Simulation summary

When one Pb atom on free-standing graphene with a divacancy (where it lands) is calculated with r²SCAN+rVV10, the Bader charge of Pb is 0.85 e, the Hirshfeld moment of Pb is 0.00 μB, the net spin moment is 0 μB and the shortest Pb-C distance is 2.53 Å.